Computed values

monoclinic CsRb3Mg2Pb2 (No. 6) by DFT (r2SCAN) → mean Bader charge on cesium atoms 0.63 e, mean Bader charge on rubidium atoms 0.69 e, mean Bader charge on magnesium atoms 0.98 e, mean Bader charge on lead atoms -2.33 e